Calculated properties

crystal	space group	system	functional	result
NaMn3(CO3)4	P-1	temperature: 300	Boltzmann equation in r2SCAN+U	mean width of the phonons, as a share of their frequency, at 300 K by the Boltzmann equation in r2SCAN+U 2.22 %; share of the lattice thermal conductivity that is tunnelling between modes at 300 K by the Boltzmann equation in r2SCAN+U 12.27 %
Mg4VO5	C2/m	temperature: 300	Boltzmann equation in r2SCAN+U	mean width of the phonons, as a share of their frequency, at 300 K by the Boltzmann equation in r2SCAN+U 0.68 %; share of the lattice thermal conductivity that is tunnelling between modes at 300 K by the Boltzmann equation in r2SCAN+U 1.82 %
orthorhombic DyCrO3	-	temperature: 300, grain: 50	Boltzmann equation in r2SCAN+U	mean width of the phonons, as a share of their frequency, at 300 K by the Boltzmann equation in r2SCAN+U 1.40 %; share of the lattice thermal conductivity that is tunnelling between modes at 300 K by the Boltzmann equation in r2SCAN+U 3.48 %
ZnMnTeO6	P42nm	temperature: 300	Boltzmann equation in r2SCAN+U	mean width of the phonons, as a share of their frequency, at 300 K by the Boltzmann equation in r2SCAN+U 1.04 %; share of the lattice thermal conductivity that is tunnelling between modes at 300 K by the Boltzmann equation in r2SCAN+U 2.27 %
Rb2NaVOF5	I4mm	temperature: 300	Boltzmann equation in r2SCAN+U	mean width of the phonons, as a share of their frequency, at 300 K by the Boltzmann equation in r2SCAN+U 4.63 %; share of the lattice thermal conductivity that is tunnelling between modes at 300 K by the Boltzmann equation in r2SCAN+U 9.49 %
ZnNi9O10	P-1	-	Boltzmann equation in r2SCAN+U	mean width of the phonons, as a share of their frequency, at 300 K by the Boltzmann equation in r2SCAN+U 1.71 %
Ca5MnO6	C2/m	-	Boltzmann equation in r2SCAN+U	mean width of the phonons, as a share of their frequency, at 300 K by the Boltzmann equation in r2SCAN+U 3.98 %
LaMoO3	Pnma	temperature: 300	Boltzmann equation in r2SCAN+U	mean width of the phonons, as a share of their frequency, at 300 K by the Boltzmann equation in r2SCAN+U 2.19 %; share of the lattice thermal conductivity that is tunnelling between modes at 300 K by the Boltzmann equation in r2SCAN+U 7.11 %